When SrCeV2O8 (space group I-4m2) is calculated with r²SCAN, the −ΔE_rxn with H2O(s) is 0.00 eV per molecule.